First-principles data

formula, space group, case, functional, remark, result
aluminum antimonide (AlSb), F-43m, "coherent (111) twin boundary, rotational twin, 3% compressive strain normal to the plane, including the work against the corresponding constant stress", PBEsol on r2SCAN geometries, not checked against measurements, fault energy per unit area 14.2 mJ/m²
zinc sulphide (ZnS), F-43m, "coherent (111) twin boundary, rotation twin, with 2×10²⁰ conduction electrons per cubic centimetre", HSE06 on r2SCAN geometries, not checked against measurements; the cell has little or no gap, fault energy per unit area 3.3 mJ/m²
CdTe, F-43m, "coherent twin boundary on (111), a rotation twin, under 3% tensile strain along the plane's normal, counting the work against that constant stress", PBEsol on r2SCAN geometries, not checked against measurements, fault energy per unit area 4.6 mJ/m²
metallic lead (Pb), Fm-3m, extrinsic-type stacking fault on the (111) plane, PBEsol on r2SCAN geometries, not checked against measurements, fault energy per unit area 54.4 mJ/m²
Ru, P63/mmc, "I2 stacking fault on (0001), under 2% tensile biaxial strain in the plane", r²SCAN, not checked against measurements, fault energy per unit area 731 mJ/m²
BP, F-43m, "antiphase boundary on (112), mean of two inequivalent boundaries", HSE06 on r2SCAN geometries, not checked against measurements, fault energy per unit area 1060 mJ/m²
InP, P63mc, I1 stacking fault on (0001), LDA on r2SCAN geometries, not checked against measurements, fault energy per unit area -13.5 mJ/m²
germanium (Ge), P63/mmc, extrinsic-type stacking fault on the (0001) plane, LDA on r2SCAN geometries, not checked against measurements, fault energy per unit area -118 mJ/m²
iridium (Ir), Fm-3m, "coherent (111) twin boundary, ε_⊥ = −3% (tension positive), energies as enthalpies at the resulting constant normal stress", PBEsol on r2SCAN geometries, not checked against measurements, fault energy per unit area 179 mJ/m²
scandium trialuminide (Al3Sc), Pm-3m, "(111) APB, R = 1/2[1-10]", r²SCAN, this method missed its lab check, fault energy per unit area 603 mJ/m²
aluminum nitride (AlN), F-43m, "(110) APB, translated along the interface relative to the ideal geometry", PBEsol on r2SCAN geometries, not checked against measurements, fault energy per unit area 5760 mJ/m²
BeO, P63mc, extrinsic stacking fault on (0001), PBEsol on r2SCAN geometries, not checked against measurements, fault energy per unit area 108 mJ/m²
Si, P63/mmc, I2 stacking fault on (0001), r2SCAN with an RPA correction, -, fault energy per unit area -75.9 mJ/m²
InAs, F-43m, "antiphase boundary on (110), after sliding sideways from the ideal structure, under 2% tensile biaxial strain in the plane", LDA on r2SCAN geometries, not checked against measurements, fault energy per unit area 343 mJ/m²
silicon carbide (SiC), F-43m, "intrinsic stacking fault (ISF) on (111), ε_xx = ε_yy = +2%, with x and y in the plane", r²SCAN, not checked against measurements, fault energy per unit area 40.4 mJ/m²
intrinsic fault in the stacking of the (111) planes of a random zincblende In0.5Ga0.5P alloy, -, local composition same as the bulk alloy (unsegregated), HSE06 on r2SCAN geometries, the same calculation in r2SCAN missed its lab check, SFE 22.9 mJ/m²